Task: estimate the transition-state theory on CCSD(T)//PBE0-D3(BJ) result for the gas-phase reaction TiBr4 + NH3 → TiBr3(NH2) + HBr (remark: not checked against measurements; the barrier from the reactants' complex may be much higher).
Answer: base-10 logarithm of the per-molecule reaction rate in s⁻¹ at 200 °C and p(co-reactant) = 100 Pa -6.0, base-10 logarithm of the per-molecule reaction rate in s⁻¹ at 300 °C and p(co-reactant) = 100 Pa -4.4 and base-10 logarithm of the per-molecule reaction rate in s⁻¹ at 400 °C and p(co-reactant) = 100 Pa -3.2

Task: estimate the transition-state theory on ωB97M(2)//PBE0-D3(BJ) result for the gas-phase reaction SiMe3(NMe2) + NH3 → SiMe3(NH2) + HNMe2 (remark: not checked against measurements; the barrier from the reactants' complex may be much higher).
Answer: base-10 logarithm of the per-molecule reaction rate in s⁻¹ at 200 °C and p(co-reactant) = 100 Pa -13.7, base-10 logarithm of the per-molecule reaction rate in s⁻¹ at 300 °C and p(co-reactant) = 100 Pa -11.0 and base-10 logarithm of the per-molecule reaction rate in s⁻¹ at 400 °C and p(co-reactant) = 100 Pa -9.1

Q: What does transition-state theory on r²SCAN-D4//PBE0-D3(BJ) give for the gas-phase reaction SiMeCl3 + HF → SiMeFCl2 + HCl (remark: not checked against measurements; the barrier from the reactants' complex may be much higher)?
A: The base-10 logarithm of the per-molecule reaction rate in s⁻¹ at 200 °C and p(co-reactant) = 100 Pa is -8.5, the base-10 logarithm of the per-molecule reaction rate in s⁻¹ at 300 °C and p(co-reactant) = 100 Pa is -6.6 and the base-10 logarithm of the per-molecule reaction rate in s⁻¹ at 400 °C and p(co-reactant) = 100 Pa is -5.1.

Task: estimate the transition-state theory on r²SCAN-D4//PBE0-D3(BJ) result for the gas-phase reaction WOCl4 + HF → WOFCl3 + HCl (remark: not checked against measurements; the barrier from the reactants' complex may be much higher).
Answer: base-10 logarithm of the per-molecule reaction rate in s⁻¹ at 200 °C and p(co-reactant) = 100 Pa 1.4, base-10 logarithm of the per-molecule reaction rate in s⁻¹ at 300 °C and p(co-reactant) = 100 Pa 1.6 and base-10 logarithm of the per-molecule reaction rate in s⁻¹ at 400 °C and p(co-reactant) = 100 Pa 1.8